Computed values

Task: estimate the DFT (r2SCAN) result for Sc6SiZn5(010) surface (No. 65) (d_slab = 21.0 Å).
Answer: vacuum work function 3.97 eV

Q: What does DFT (PBEsol) give for HgSnTe4Tl2(100) surface (No. 121) (d_slab = 4.2 Å)?
A: The specific surface energy is 0.24 J m⁻².

Q: What does PET-OMat-S (machine-learned potential) give for Fe5Ir (P4/mmm) (remark: without LO-TO splitting)?
A: The highest optical phonon frequency at Γ is 294 cm^-1.

Task: estimate the SevenNet-l3i5 (machine-learned potential) result for the (010) surface of NbW3Mo6 (P21/m) (8.9 Å film).
Answer: specific surface energy 2.77 J m⁻²